Computed values

r2SCAN predicts that VRuAuZn in F-43m, no. 216 has a magnetic moment of 0.49 μB per atom.

r2SCAN+rVV10 gives FeB-type MnB in Pnma (-2% biaxial strain in the (100) plane) a magnetic moment of 1.04 μB per atom. When unstrained MnB (Pnma) is measured, the saturation moment per atom is 0.96 μB.

HISS gives Sb2CrO2Se3 in I4/mmm, no. 139 a magnetic moment of 0.34 μB per atom.

LDA gives MgMnO2 in P4/mmm (remark: not the ground state) a magnetic moment of 1.03 μB per atom.